We ran r²SCAN on NbAl [Cm] and found that its mean distance between the Nb site and its first-shell neighbors is 2.927 Å.